amorphous indium gallium zinc oxide with an atomic ratio of In:Ga:Zn = 1:3:2, O atom (neighbours Ga at 1.89 Å (which has 3 O), Zn at 1.98 Å (4 O), Zn at 2.06 Å (5 O), Zn at 2.08 Å (5 O); 2.72 Å from the defect) at an O vacancy (charge 0; the missing O was bonded to 3 Ga; nearest metals Ga at 1.4 Å, Ga at 1.6 Å, Ga at 3.3 Å, Zn at 3.3 Å and Zn at 3.3 Å), 1 eV smearing, energy calibration from the experimental ZnO peak position | r2SCAN with half a core hole (remark: not checked against measurements; a learned potential made the glass) | O K-edge absorption intensity at the top of peak 1 of 3 (as a cross section) 0.91 Mb | X-ray absorption cross-section σ at the 2nd of 3 O K-edge peaks 0.85 Mb | O K-edge XAS peak height (absolute cross section, 3rd of 3 peaks) 1.23 Mb
amorphous indium gallium zinc oxide with an atomic ratio of In:Ga:Zn = 3:1:1, O atom (neighbours Ga at 1.81 Å (which has 4 O), In at 2.08 Å (6 O), In at 2.17 Å (5 O)), defect-free, melt-quenched sample 4, broadened by 1 eV, energy scale aligned to the experimental peak of ZnO | r2SCAN with a full core hole (remark: not checked against measurements; a learned potential made the glass) | O K-edge absorption intensity at the top of peak 1 of 4 (as a cross section) 0.88 Mb | X-ray absorption cross-section σ at the 2nd of 4 O K-edge peaks 0.67 Mb | O K-edge XAS peak height (absolute cross section, 3rd of 4 peaks) 0.81 Mb | photoabsorption cross-section σ at O K-edge peak 4 of 4 0.59 Mb
reduced-density amorphous InGaZnO4 (ρ = 4.75 g cm⁻³), O atom (neighbours Ga at 1.84 Å (which has 4 O), Ga at 1.84 Å (4 O), In at 2.18 Å (5 O)), defect-free, melt-quenched sample 2, broadened by 1 eV, energy scale aligned to the experimental peak of ZnO | r2SCAN with a full core hole (remark: not checked against measurements; a learned potential made the glass) | absorption cross-section at the only O K-edge peak 0.98 Mb
amorphous indium gallium zinc oxide with an atomic ratio of In:Ga:Zn = 1:1:2, O atom (neighbours Ga at 1.84 Å (which has 4 O), Zn at 1.91 Å (4 O), In at 2.12 Å (5 O)), defect-free, melt-quenched sample 3, broadened by 1 eV, energy scale aligned to the experimental peak of ZnO | LAK with a full core hole on r2SCAN geometries (remark: not checked against measurements; a learned potential made the glass) | O K-edge absorption intensity at the top of peak 1 of 2 (as a cross section) 0.85 Mb | X-ray absorption cross-section σ at the 2nd of 2 O K-edge peaks 1.04 Mb
In-Ga-O in the amorphous phase (In:Ga at. ratio 1:1), O atom (neighbours In at 2.00 Å (which has 4 O), In at 2.04 Å (5 O)), defect-free, melt-quenched sample 4, broadened by 1 eV, energy scale aligned to the experimental peak of ZnO | r2SCAN with a full core hole (remark: not checked against measurements; a learned potential made the glass) | O K-edge absorption intensity at the top of peak 1 of 5 (as a cross section) 0.76 Mb | X-ray absorption cross-section σ at the 2nd of 5 O K-edge peaks 0.65 Mb | O K-edge XAS peak height (absolute cross section, 3rd of 5 peaks) 0.64 Mb | photoabsorption cross-section σ at O K-edge peak 4 of 5 0.47 Mb | photoabsorption cross-section σ at O K-edge peak 5 of 5 0.52 Mb
In-Ga-O in the amorphous phase (In:Ga at. ratio 3:1), O atom (neighbours Ga at 1.90 Å (which has 4 O), In at 2.24 Å (5 O), In at 2.24 Å (6 O), In at 2.30 Å (6 O)), defect-free, melt-quenched sample 2, broadened by 1 eV, energy scale aligned to the experimental peak of ZnO | r2SCAN with half a core hole (remark: not checked against measurements; a learned potential made the glass) | O K-edge absorption intensity at the top of peak 1 of 2 (as a cross section) 1.39 Mb | X-ray absorption cross-section σ at the 2nd of 2 O K-edge peaks 0.94 Mb
Ga2O3 in the amorphous phase, O atom (neighbours Ga at 1.76 Å (which has 4 O), Ga at 1.80 Å (4 O)), defect-free, melt-quenched sample 3, broadened by 1 eV, energy scale aligned to the experimental peak of ZnO | r2SCAN with a full core hole (remark: not checked against measurements; a learned potential made the glass) | O K-edge absorption intensity at the top of peak 1 of 4 (as a cross section) 0.96 Mb | X-ray absorption cross-section σ at the 2nd of 4 O K-edge peaks 0.81 Mb | O K-edge XAS peak height (absolute cross section, 3rd of 4 peaks) 0.42 Mb | photoabsorption cross-section σ at O K-edge peak 4 of 4 0.42 Mb
amorphous indium gallium zinc oxide with an atomic ratio of In:Ga:Zn = 3:1:2, O atom (neighbours Ga at 1.89 Å (which has 4 O), Ga at 1.90 Å (3 O), Zn at 2.05 Å (4 O), Zn at 2.37 Å (4 O); 2.36 Å from the defect) at an O vacancy (charge 0; the missing O was bonded to 1 In, 1 Ga and 2 Zn; nearest metals Ga at 1.7 Å, In at 1.9 Å, Zn at 2.4 Å, Zn at 2.9 Å and Zn at 2.9 Å), 1 eV smearing, energy calibration from the experimental ZnO peak position | r2SCAN with half a core hole (remark: not checked against measurements; a learned potential made the glass; includes a lasting rearrangement of the glass) | O K-edge absorption intensity at the top of peak 1 of 3 (as a cross section) 1.24 Mb | X-ray absorption cross-section σ at the 2nd of 3 O K-edge peaks 1.30 Mb | O K-edge XAS peak height (absolute cross section, 3rd of 3 peaks) 0.45 Mb